r²SCAN molecular dynamics gives the recoil ejection of O from the surface of clean Ru(10-10) surface after addition of 13.1 O/nm² (one trajectory with 5.101 eV imparted along the outward normal to the topmost atom, O, held to the surface by 2 O-Ru bonds, 0.92 nm² surface cell at 0 K) a peak restoring force on O of 5.24 eV/Å, an upward displacement of the O atom at maximum force of 0.53 Å, an ejection angle from the surface normal as the O clears the surface of 10 degrees, an E_kin,∥(O) on clearing the surface of 0.01 eV, a slab kinetic energy at the moment of O escape of 0.19 eV and a maximum atomic displacement in the slab as the O atom clears the surface of 0.12 Å.